Computed values

formula & symmetry & case & method & remark & result \\
\hline
NbPt2 & - & (110) film, about 10 Å thick, with Ta for the outermost Nb & HSE06 & - & work function 4.96 eV \\
CuSnSb & P3m1 & neutral Sb vacancy, 27-atom cell, from the pure elements & SevenNet-l3i5 (machine-learned potential) & - & formation energy 1.11 eV \\
ordered Zr₀.₅Ti₀.₅Se₀.₅Te₁.₅ & Pm & titanium-site indium (In_Ti), sublattice concentration 1/4 & rVV10 & - & substitution energy 2.03 eV \\
titanium platinum selenide (TiPt₃Se₈) & P3̄m1 & neutral titanium-on-platinum antisite (Ti_Pt) (site 2 of 2), 36 atoms/cell & GFN1-xTB (tight binding) & - & density of states within about 0.4 eV of the Fermi level 0.892 states/eV per atom \\
WGeSi & Fmm2 & - & PBEsol & doubtful: it relaxed to a cell whose proportions differ from the given one's by over 8% & density of states within about 0.4 eV of the Fermi level 0.207 states/eV per atom \\
ZrPtIn5 & P4/mmm & Pd substituting for Pt, 1 in 4 & PBEsol+DMFT & - & largest lasting moment of a d shell in the paramagnet 0.010 μB; largest instantaneous moment of a d shell 0.695 μB \\
cobalt nickel germanide (CoNiGe) & Pmc2₁ & neutral vacancy on the germanium sublattice (V_Ge) (next to 3 Co and 7 Ni), 24 atoms/cell & HISS & - & density of states within about 0.4 eV of the Fermi level 0.233 states/eV per atom; spin polarisation near the Fermi level 0.20 %; net spin moment of the cell 15.66 μB; largest spin moment on one atom 1.921 μB \\
AsTe₂(112̄0) surface & P3̄m1 & 14.5 Å thick film & r2SCAN & - & work function 4.98 eV \\
Y₂PTe(112̄0) surface & R3̄m & 4.1 Å thick film & PBEsol & - & work function 3.13 eV \\
barium manganese iron phosphide (BaMnFeP₂) & - & slab model of the (100) surface, approximately 8 Å thick, with V on the outermost Mn sites & PBEsol & - & work function 3.80 eV \\
ordered In₀.₅Al₀.₅P₀.₅Sb₀.₅ & P2₁/m & - & r2SCAN & - & formation energy -0.15 eV per atom \\
Sc₈C₃O & R3̄m & neutral vacancy on the oxygen sublattice (V_O), 48-atom supercell, referenced to the pure elements & PBEsol & - & formation energy 6.79 eV \\
ytterbium silicide (Yb₃Si₅) & P31m & silicon-site indium (In_Si) (3-fold site), sublattice concentration 1/15 & HSE06 & doubtful: it includes the strain energy of another functional's geometry & substitution energy 1.13 eV \\
lead titanium oxide (Pb₃TiO₅) & P2₁ & - & SevenNet-0 (machine-learned potential) & - & shear modulus (Hill average) 16.15 GPa; Young's modulus (Hill average) 36.22 GPa; Poisson's ratio (Hill average) 0.121 \\
IrRhCo₁₀Ni₂ intermetallic & Pm & - & PBEsol & - & calculated band gap 0.00 eV \\
Sc₄C₂SbTe & P6̄m2 & - & HSE06 & doubtful: it includes the strain energy of another functional's geometry & formation energy -0.96 eV per atom \\
lanthanum cobalt germanide (La₂CoGe₂) & C2/m & neutral vacancy on the lanthanum sublattice (V_La) (11-fold site), 30-atom supercell, referenced to the pure elements & SevenNet-0 (machine-learned potential) & - & formation energy 3.54 eV \\
strontium vanadium zinc fluoride (SrVZnF₆) & P312 & (112̄0) surface plane, 8.1 Å thick film & r2SCAN+rVV10 & - & calculated band gap 1.19 eV \\
palladium zirconium molybdenum selenide (PdZrMoSe₆) & Cm & - & HSE06+D3(BJ) & doubtful: it includes the strain energy of another functional's geometry & formation energy -0.74 eV per atom \\
lithium silver ruthenium oxide (LiAg₃Ru₂O₆) & C2/m & (010) surface plane, 13.3 Å thick film & BEEF-vdW & doubtful: the cells may be in different spin or electronic states, so their differences needn't come from the stated change & density of states within about 0.2 eV of the Fermi level 0.494 states/eV per atom; spin polarisation near the Fermi level -35.16 % \\
lanthanum indium oxide (La₉In₃O₂) & P3̄m1 & - & BEEF-vdW & - & density of states within about 0.4 eV of the Fermi level 1.068 states/eV per atom \\
stishovite (silicon(IV) oxide) & - & silicon-site sodium (Na_Si), sublattice concentration 1/16 & r2SCAN & - & substitution energy 11.61 eV \\
strontium nickel ruthenium germanide (Sr₂Ni₃RuGe₄) & C222 & - & HSEsol & - & volume 17.5 Å³ per atom \\
KRuTeO₆(112̄0) surface & P312 & 10.4 Å thick film & PBEsol & not the ground state; doubtful & ionization energy 5.76 eV \\